r2SCAN meta-GGA gives interstitial O impurity at a Σ17 asymmetric high-angle grain boundary in bcc Mo (61.9°, (1 -5 5)/(-7 -1 1)) (ML-potential energy ranking 1 of 60 (1 = lowest energy), solute loading 0.71 atoms per nm²) (remark: the solute changed the boundary's structure) a smallest distance between an oxygen atom and any molybdenum atom of 2.03 angstrom, an oxygen solute charge by Bader partitioning of -1.24 e and an O solute Voronoi volume of 11.4 Å3.